DFT results

- reaction Ru(cymene)(chd)* → Ru(cyclo[CH2CHCHCHCHCH])(cymene)* + H* on Ru(0001) precovered with 5.7 NH per nm², 1.59 nm² cell, chd: 1,3-cyclohexadiene, cymene: p-cymene: r²SCAN+rVV10//rev-vdW-DF2 (remark: the same calculation in rev-vdW-DF2 missed its lab check on clean surfaces' barriers; any barrier to entering the layer is left out) transition-state energy referenced to the vapour-phase reactant -0.54 eV
- surface reaction Si2H6_ads → SiH3SiH2_ads + H_ads on Mo(110) with 4.5 × 10¹⁴ cm⁻² of preadsorbed N(CH3)2, slab area 1.12 × 10⁻¹⁴ cm² per cell: rev-vdW-DF2 (remark: this method missed its lab check on clean surfaces' barriers; the saddle is mainly another motion than the bond's breaking) transition-state energy referenced to the vapour-phase reactant 0.59 eV